Computed values

| Formula | System | Functional | Remark | ⁷¹Ga quadrupolar coupling constant C_Q [MHz] |
|---|---|---|---|---|
| low-density a-InGaZnO4 (ρ = 5.53 g/cm³) | Ga atom (bonded to 4 O; 3.32 Å from the defect) at an O vacancy (charge +2; the missing O was bonded to 1 In, 2 Ga and 1 Zn; nearest metals In at 2.4 Å, Ga at 2.5 Å, Zn at 2.5 Å, Ga at 2.7 Å and Ga at 3.3 Å) | LAK on r²SCAN geometries | such values missed their lab check; a learned potential made the glass | -14.9 |